Simulation summary

wurtzite CdS (P6₃mc) in which Br replaces 6.25% of the S atoms, a dopant density of 1.2×10²¹ cm⁻³, host at its undoped r2SCAN+rVV10 lattice constants, with regularly spaced neutral dopants by r2SCAN (remark: not checked against measurements) => average linear lattice strain if the cell were allowed to relax 0.822 %, stress-free strain along c 1.086 %, linear strain transverse to c on releasing the cell constraint 0.689 %, fractional lattice constant change divided by dopant number density 6.58 Å^3, calculated band gap change due to dopant-induced lattice strain alone -0.068 eV
AlAs (F-43m) with Zn on 6.25% of the Al sites (1.4×10²¹ cm⁻³), periodic array of neutral dopants, at the undoped r2SCAN lattice by r2SCAN (remark: not checked against measurements) => average linear lattice strain if the cell were allowed to relax -0.029 %, fractional lattice constant change divided by dopant number density -0.21 Å^3, calculated band gap change due to dopant-induced lattice strain alone -0.001 eV
GaP (F-43m) with Te on 6.25% of the P sites (1.5×10²¹ cm⁻³), periodic array of neutral dopants, at the undoped r2SCAN lattice by r2SCAN (remark: not checked against measurements; rough, as the carriers share unlike valleys) => average linear lattice strain if the cell were allowed to relax 0.749 %, fractional lattice constant change divided by dopant number density 4.86 Å^3, calculated band gap change due to dopant-induced lattice strain alone 0.038 eV
cubic SrTiO3 (Pm-3m) with Mo on 12.5% of the Ti sites (2.1×10²¹ cm⁻³), periodic array of neutral dopants, at the undoped r2SCAN lattice by r2SCAN (remark: not checked against measurements) => average linear lattice strain if the cell were allowed to relax 0.278 %, fractional lattice constant change divided by dopant number density 1.33 Å^3, calculated band gap change due to dopant-induced lattice strain alone -0.019 eV